First-principles data

When a silicon dangling bond backed by one atom each of germanium, oxygen and silicon with added sulfur close to where HfO2/SiO2 meets Si0.75Ge0.25(001) strained to silicon (0.6 Å into the Si0.75Ge0.25 from interface 1, the upper (001) face of Si0.75Ge0.25 against SiO2) is calculated with DFT-r2SCAN (remark: one site in one model; shallow levels aren't counted; a lower structure may be missing), the charge state with minimum formation energy at the Si0.75Ge0.25 VBM is 0.00 e and the stable charge state for the Fermi level at the Si0.75Ge0.25 conduction band minimum is -1 e. When a Si dangling bond (backed by three Si, a centre of the Pb family) near the interface of SiO2/Si0.75Ge0.25(110) strained to Si (1.0 Å into the Si0.75Ge0.25 from interface 1) is calculated with DFT-HSE06 (remark: one site in one model; shallow levels aren't counted), the charge state with minimum formation energy at the Si0.75Ge0.25 VBM is 0.00 e and the stable charge state for the Fermi level at the Si0.75Ge0.25 conduction band minimum is -1 e. We ran DFT-HSE06 on a Si vacancy near the pseudomorphic Si0.75Ge0.25/Si(001) interface (2.0 Å into the Si from interface 1, at a site bonded to 4 Si) (remark: one site in one model; shallow levels aren't counted; a nearby site is lower; a lower state of another sort isn't counted) and found that its charge state with minimum formation energy at the Si0.75Ge0.25 VBM is 0.00 e and its stable charge state for the Fermi level at the Si0.75Ge0.25 conduction band minimum is -2 e.